Simulation summary

PET-OMat-S (machine-learned potential) gives In3Se2S2 (C2/m) (-4.5% biaxial strain in the (001) plane, other dimensions held) a wavenumber of the lowest-lying optical phonon at the Brillouin zone centre (negative if imaginary) of 51.67 1/cm.
Stillinger-Weber (force field) gives ordered HgSe0.625Te0.375 (P3m1) (remark: without LO-TO splitting) a top zone-centre optical mode of 210 1/cm.
PET-OMat-S (machine-learned potential) gives MgNbPt2 (P4/mmm) a wavenumber of the lowest-lying optical phonon at the Brillouin zone centre (negative if imaginary) of 86.95 1/cm.
PBEsol predicts that Mg2PdY3 (P4/mmm) (remark: without LO-TO splitting) has a top zone-centre optical mode of 233 1/cm.
LDA predicts that AsB4PSb2 (Pmm2) (remark: doubtful: the gap is so narrow that the bands may be inverted) has an electron band mass of 0.33 m_0.
HSE06 gives Cs3Li3As2 (R-3m) a calculated smallest direct gap of 2.070 eV.
r2SCAN+D4 predicts that Al5As4In2P3 (R3m) has a harmonic average of the effective mass of holes over crystal directions of 0.338 m_0.
LAK predicts that FeGe2 (I4/mcm) (+1.6% biaxial strain in the (110) plane) has a magnetic moment of 0.7 Bohr magnetons per atom.
r2SCAN+rVV10 predicts that GeNiO6Y2 (R-3) has a magnetic moment of 0.2 Bohr magnetons per atom.
r2SCAN predicts that Br4Cl2HfNa2 (C2/m) has a wavenumber of the lowest-lying optical phonon at the Brillouin zone centre (negative if imaginary) of 30.91 1/cm, an average high-frequency dielectric constant of 2.980 and a n_avg (long-wavelength limit, mean over directions) of 1.726.
LDA predicts that zinc telluride (ZnTe) (F-43m) ((111) in-plane biaxial strain of +2.25%) has an E_strain of 9.310 meV per atom and an average in-plane stress (σxx + σyy)/2 (tensile > 0) of 2.423 GPa.
HSE06+D3 gives alpha-arsenic telluride an a-axis lattice constant of 14.47 Å, a lattice parameter b of 3.993 Å, a c lattice constant of 9.924 Å, a mass density of 6.199 g/cc, an average nearest-neighbor distance ⟨dNN⟩ of 2.681 Å and a ∠(a, c) of the conventional cell of 95.33 degrees. In experiments on it, a = 14.4 Å (300 K, on the paper's own axes) and the density is 6.25 g/cm³ (monoclinic).
SCAN+rVV10 predicts that As2MoTa (Imm2) ((100) in-plane biaxial strain of +2%) has an average DOS within approximately ±0.2 eV of the Fermi level of 0.353 states/eV per atom, an average Fermi velocity of 4.845 10⁵ m/s, an E_strain of 12.70 meV per atom and an average in-plane stress (σxx + σyy)/2 (tensile > 0) of 6.177 GPa.
PBEsol predicts that Ti2Rh (I4/mmm) (+1% biaxial strain in the (100) plane) (remark: without LO-TO splitting) has a top zone-centre optical mode of 339 1/cm.
HSE06 gives Al3Rh5 (Cmmm) a Debye temperature from elastic constants of 471.9 K.
PBEsol predicts that VZrCN (I41md) (on the lattice of VNbCN) has a calculated energy band gap of 0.0 eV.
HISS predicts that Se4Sn2Te2Ti (C2/m) has a calculated energy band gap of 0.0 eV.
r2SCAN predicts that LaAuGe2 (R-3m) has an average DOS within approximately ±0.2 eV of the Fermi level of 0.212 states/eV per atom, an average Fermi velocity of 5.799 10⁵ m/s, a (ρλ)_avg over directions of 34.33 10⁻¹⁶ Ω m², a basal-plane ρλ of 31.16 10⁻¹⁶ Ω m² and a ρ0λ along c of 43.10 10⁻¹⁶ Ω m².
r2SCAN+rVV10 gives RuP (Pnma) an average DOS within approximately ±0.2 eV of the Fermi level of 0.514 states/eV per atom.
HSE06+D3 gives bismuthinite (bismuth sulfide) (shear strain of +1.2% between the [010] and [100] directions) (remark: without LO-TO splitting) a top zone-centre optical mode of 315 1/cm.
MVS gives In2Al2PSb3 (R3m) (-2% biaxial strain in the (0001) plane) a calculated energy band gap of 0.4 eV.
PBEsol gives AgNaSe (Cmme) a mass density of 4.350 g/cc, an average nearest-neighbor distance ⟨dNN⟩ of 2.599 Å, an a-axis lattice constant of 6.944 Å, a lattice parameter b of 8.216 Å, a c lattice constant of 5.615 Å and an average Se-site bond length (2 nearest neighbors) of 2.449 Å.
HSE06 gives Zn2PbO4 (Fd-3m) a ν (Hill average) of 0.368, a longitudinal sound velocity vl (polycrystalline) of 5.248 km/s, a speed of sound (shear waves, polycrystal) of 2.400 km/s and a Debye temperature from elastic constants of 350.3 K.
r2SCAN-L predicts that ordered CaGe0.5Si0.5 (Amm2) has a calculated energy band gap of 0.0 eV.
LDA predicts that Cd4PbSeTe4 (I4/mmm) (remark: doubtful: it includes the strain energy of another functional's geometry) has an E_f of -0.3 eV atom⁻¹.
HSE06 gives ordered Sc1.5Ga0.5YN3 (P3m1) (with the lattice vectors of Sc3In2GaN6) a calculated energy band gap of 3.0 eV.
HSE06 gives indium phosphate (InPO4) (I41/amd) a calculated energy band gap of 5.1 eV. Experimentally, InPO4 (orthorhombic, Cmcm) has a band gap of 4.5 eV.
Stillinger-Weber (force field) gives ordered HgS0.5Se0.5 (Pmn21) a bulk modulus B of 59 GPa.
PBEsol gives Br6Cs2KMo (Fm-3m) a calculated energy band gap of 1.3 eV.
PBEsol gives Au4SnIn (Cmmm) (remark: without LO-TO splitting) a top zone-centre optical mode of 150 1/cm.
r2SCAN predicts that AgLu2Mg (Fm-3m) has a 300 K electron mean free path of 5.040 nm.
HSE06 predicts that FeNiPt (I4mm) (remark: doubtful: it relaxed to a cell whose proportions differ from the given one's by over 8%) has a cell volume per atom of 13 Å³/atom.